Task: estimate the HSE06 result for a randomly mixed alloy of Pb0.364Mg0.636S (space group Fm-3m).
Answer: calculated energy band gap 2.3 eV

Task: estimate the HSE06 result for a randomly mixed alloy of ZnSn(As0.75P0.25)2 (space group I-42d).
Answer: calculated energy band gap 1.0 eV

Task: estimate the r2SCAN+rVV10 result for NaAg2TcBr8 (space group P2/m).
Answer: calculated energy band gap 0.0 eV

Task: estimate the HSE06 result for a randomly mixed alloy of Gd0.75Er0.25VO4 (space group I41/amd) (remark: 4f levels left out).
Answer: calculated energy band gap 4.5 eV

Task: estimate the r2SCAN+rVV10 result for GdOI (space group P4/nmm).
Answer: calculated energy band gap 3.5 eV

Task: estimate the HSE06 result for a randomly mixed alloy of AlSbAs (89.1% As) (space group F-43m).
Answer: calculated energy band gap 2.0 eV

Task: estimate the r2SCAN result for Ca2CuZn2P3 (space group P63/mmc).
Answer: calculated energy band gap 0.4 eV

Task: estimate the HSE06 result for a random alloy of LaTi0.5Pd0.5O3 (space group Pnma).
Answer: calculated energy band gap 2.2 eV

Task: estimate the r2SCAN result for Ca7NbSi2N9 (space group P21/m).
Answer: calculated energy band gap 2.4 eV

Task: estimate the HSE06 result for a random alloy of WS1.5Se0.5 (space group P63/mmc).
Answer: calculated energy band gap 1.6 eV

Q: What does HSE06 give for a randomly mixed alloy of (Sr0.1Ca0.9)2CuO3 (space group Immm)?
A: The calculated energy band gap is 3.3 eV.